## the gas-phase dissociative ionization e⁻ + Rh(C5Me5)(cod) → Rh(cod) + C5Me5⁺ + 2 e⁻, cod: 1,5-cyclooctadiene
PBE0-D3(BJ)//ωB97X-D3(BJ) results
remark: not checked against measurements
thermodynamic threshold energy at 0 K: 10.53 eV

## the gas-phase ion-pair formation e⁻ + Te(NH2)2 → Te(NH2)⁺ + NH2⁻ + e⁻
B2GP-PLYP-D3(BJ)//ωB97X-D3(BJ) results
remark: not checked against measurements; a ground state's spin is unsure
thermodynamic threshold energy at 0 K: 9.69 eV

## gas-phase ion-pair formation e⁻ + SeCl(OEt) → Se(OEt)⁺ + Cl⁻ + e⁻
CCSD(T)//ωB97X-D3(BJ) results
remark: not checked against measurements
thermodynamic threshold energy at 0 K: 7.68 eV

## WO(OH)⁻ + O dissociation channel of electron attachment to an isolated WO2(OH) molecule
PBE0-D3(BJ)//ωB97X-D3(BJ) results
remark: not checked against measurements; a ground state's spin is unsure
thermodynamic threshold energy at 0 K: 5.79 eV

## SH⁺ + Nb(SH)3 + 2e⁻ fragmentation channel of gas-phase Nb(SH)4 under electron impact
CCSD(T)//ωB97X-D3(BJ) results
remark: not checked against measurements
thermodynamic threshold energy at 0 K: 13.84 eV

## the gas-phase dissociative ionization e⁻ + As(vinyl) → As⁺ + C2H3 + 2 e⁻
ωB97M-V//ωB97X-D3(BJ) results
remark: not checked against measurements; an atom's spin-orbit lowering may be too small
thermodynamic threshold energy at 0 K: 12.49 eV

## gas-phase dissociative ionization e⁻ + FeCp → Fe⁺ + Cp + 2 e⁻
PBE0-D3(BJ)//ωB97X-D3(BJ) results
remark: not checked against measurements; a ground state's spin is unsure
thermodynamic threshold energy at 0 K: 10.34 eV

## gas-phase ion-pair formation e⁻ + HfCp(NH2)2 → HfCp(NH2)⁺ + NH2⁻ + e⁻
B2GP-PLYP-D3(BJ)//ωB97X-D3(BJ) results
remark: not checked against measurements
thermodynamic threshold energy at 0 K: 9.71 eV

## the gas-phase dissociative electron attachment e⁻ + SeCl(NHMe) → SeCl + NHMe⁻
r2SCAN-D4//ωB97X-D3(BJ) results
remark: not checked against measurements
thermodynamic threshold energy at 0 K: 2.11 eV

## gas-phase electron-impact dissociative ionization e + WCl2(OH) → WCl2⁺ + OH + 2e
PBE0-D3(BJ)//ωB97X-D3(BJ) results
remark: not checked against measurements
thermodynamic threshold energy at 0 K: 12.77 eV

## gas-phase dissociative electron attachment e⁻ + AlCl3(SMe2) → AlCl3⁻ + Me2S
r2SCAN-D4//ωB97X-D3(BJ) results
remark: not checked against measurements
thermodynamic threshold energy at 0 K: -0.17 eV

## gas-phase dissociative ionization e⁻ + AlH(OiPr) → Al(OiPr)⁺ + H + 2 e⁻
CCSD(T)//ωB97X-D3(BJ) results
remark: not checked against measurements
thermodynamic threshold energy at 0 K: 10.01 eV

## WOCl2 + O⁺ + 2e⁻ channel in the electron ionization of gas-phase WO2Cl2
ωB97M-V//ωB97X-D3(BJ) results
remark: not checked against measurements; a ground state's spin is unsure
thermodynamic threshold energy at 0 K: 20.64 eV

## the gas-phase dissociative electron attachment e⁻ + OSiMe3 → Si(O)Me2 + CH3⁻, parent molecule: trimethylsiloxyl radical
ωB97M-V//ωB97X-D3(BJ) results
remark: not checked against measurements
thermodynamic threshold energy at 0 K: 1.06 eV

## polar dissociation of an isolated SiH(OH)2 molecule to SiH(OH)⁺ and OH⁻ by electron impact
CCSD(T)//ωB97X-D3(BJ) results
remark: not checked against measurements
thermodynamic threshold energy at 0 K: 10.91 eV

## gas-phase dissociative electron attachment e⁻ + Mo(EtCp)2H2 → Mo(EtCp)2H + H⁻
PBE0-D3(BJ)//ωB97X-D3(BJ) results
remark: not checked against measurements
thermodynamic threshold energy at 0 K: 2.11 eV

## gas-phase ion-pair formation e⁻ + MoO2Cl2(py) → MoOCl2(py)⁺ + O⁻ + e⁻, py: pyridine
ωB97M-V//ωB97X-D3(BJ) results
remark: not checked against measurements
thermodynamic threshold energy at 0 K: 10.88 eV

## gas-phase ion-pair dissociation e⁻ + AsOBr2 → AsOBr⁺ + Br⁻ + e⁻
CCSD(T)//ωB97X-D3(BJ) results
remark: not checked against measurements
thermodynamic threshold energy at 0 K: 8.00 eV

## gas-phase dissociative ionization e⁻ + Ga(SiMe3)Cl2 → GaCl2⁺ + SiMe3 + 2 e⁻
ωB97M-V//ωB97X-D3(BJ) results
remark: not checked against measurements
thermodynamic threshold energy at 0 K: 11.31 eV

## gas-phase ion-pair dissociation e⁻ + AuF3 → AuF2⁺ + F⁻ + e⁻
ωB97M-V//ωB97X-D3(BJ) results
remark: not checked against measurements
thermodynamic threshold energy at 0 K: 10.45 eV

## gas-phase ion-pair dissociation e⁻ + PtOBr2 → PtOBr⁺ + Br⁻ + e⁻
ωB97M-V//ωB97X-D3(BJ) results
remark: not checked against measurements; a ground state's spin is unsure
thermodynamic threshold energy at 0 K: 8.60 eV

## gas-phase dissociative electron attachment e⁻ + GeMe(OMe) → Ge(OMe) + CH3⁻
CCSD(T)//ωB97X-D3(BJ) results
remark: not checked against measurements
thermodynamic threshold energy at 0 K: 2.75 eV

## Cl⁻ formation from gas-phase RhCl by electron attachment with loss of atomic Rh
PBE0-D3(BJ)//ωB97X-D3(BJ) results
remark: not checked against measurements; a ground state's spin is unsure; an atom's spin-orbit lowering may be too small
thermodynamic threshold energy at 0 K: -0.01 eV

## gas-phase ion-pair dissociation e⁻ + VO(OH)2 → V(OH)2⁺ + O⁻ + e⁻
CCSD(T)//ωB97X-D3(BJ) results
remark: not checked against measurements; some of this molecule's thresholds have a large triples correction
thermodynamic threshold energy at 0 K: 12.53 eV